Computed values

Crystal & Symmetry & Theory & Remark & CBM effective mass [m_0] \\
\hline
Ba2SrIn2As2P2 & #8 & r2SCAN & doubtful & 0.32 \\
BaAu2SiTe3Se & #1 & r2SCAN+D3(BJ)-ATM & - & 0.42 \\
GaAl2InAs2PSb & Pm & r2SCAN & - & 0.08 \\
CdZn3SeTe2S & #6 & r2SCAN & - & 0.14 \\